DFT results

Q: What does r2SCAN give for YPd4Ga6 [P-6m2]?
A: The calculated band-gap energy is 0.00 eV.

Task: estimate the HSE06 result for Y7FeCl12 [R-3].
Answer: calculated band-gap energy 0.55 eV

Task: estimate the HSE06 result for TlCuTcF6 [#149].
Answer: calculated band-gap energy 1.85 eV

Task: estimate the r2SCAN result for CuNb(PO4)2 [#11].
Answer: calculated band-gap energy 0.48 eV

Q: What does HSE06 give for Fr3Sb2Cl9 [#164]?
A: The calculated band-gap energy is 2.95 eV.

Task: estimate the r2SCAN result for Fe4Ni15As [#123].
Answer: calculated band-gap energy 0.00 eV

Q: What does HSE06 give for C14H4N2O8Pb2 [#15]?
A: The calculated band-gap energy is 3.22 eV.

Task: estimate the r²SCAN+rVV10 result for Ba2ZnSbS5 [#36].
Answer: calculated band-gap energy 0.00 eV

Task: estimate the HSE06 result for Sn(SeO3)2 [P21/c].
Answer: calculated band-gap energy 4.95 eV

Task: estimate the HSE06 result for La2Ir3CuGe4 [#115].
Answer: calculated band-gap energy 0.00 eV

Task: estimate the HSE06 result for C21H21ClO3Sn [#146].
Answer: calculated band-gap energy 4.36 eV

Q: What does r2SCAN give for Nb4GaGeC2 [#187]?
A: The calculated band-gap energy is 0.00 eV.

Task: estimate the HSE06 result for LiTlNpSe3 [#63].
Answer: calculated band-gap energy 1.50 eV

Q: What does r²SCAN+rVV10 give for SrY5Te6 [#12]?
A: The calculated band-gap energy is 0.00 eV.

Task: estimate the HSE06 result for CsTiP2S8 [#9].
Answer: calculated band-gap energy 2.43 eV

Q: What does r2SCAN give for La2Y3Au4 [#14]?
A: The calculated band-gap energy is 0.00 eV.

Q: What does HSE06 give for EuNi2V2O8 [#148]?
A: The calculated band-gap energy is 1.75 eV.

Task: estimate the r²SCAN+U+rVV10 result for MgFeCl5 [#15].
Answer: calculated band-gap energy 2.18 eV

Task: estimate the r²SCAN+rVV10 result for BaMgBiI [#166].
Answer: calculated band-gap energy 1.53 eV

Q: What does HSE06 give for Rb2TlAg2Br7 [#139]?
A: The calculated band-gap energy is 0.00 eV.

Q: What does HSE06 give for SiSCl [P-1]?
A: The calculated band-gap energy is 3.39 eV.

Q: What does HSE06 give for Sr2CuCrO3S [#129]?
A: The calculated band-gap energy is 2.91 eV.

Task: estimate the HSE06 result for U2I6Br [#1].
Answer: calculated band-gap energy 0.69 eV

Task: estimate the HSE06 result for Sr18Fe6Ru3O34 [C2/m].
Answer: calculated band-gap energy 0.74 eV

Q: What does HSE06 give for PbHg2Cl6 [#2]?
A: The calculated band-gap energy is 3.57 eV.

Task: estimate the HSE06 result for NiN2Se2 [C2/m].
Answer: calculated band-gap energy 0.49 eV

Task: estimate the HSE06 result for Sc4PBr5 [#12].
Answer: calculated band-gap energy 0.00 eV

Task: estimate the HSE06 result for Y2CTe [#194].
Answer: calculated band-gap energy 0.00 eV

Q: What does r2SCAN give for MgCrN2 [P63/mmc]?
A: The calculated band-gap energy is 0.34 eV.

Task: estimate the r2SCAN result for Sr2AuGa3Sn4 [#115].
Answer: calculated band-gap energy 0.00 eV

Task: estimate the HSE06 result for InVCl4 [#15].
Answer: calculated band-gap energy 1.67 eV

Q: What does r²SCAN+rVV10 give for V4S9Br4 [#129]?
A: The calculated band-gap energy is 0.93 eV.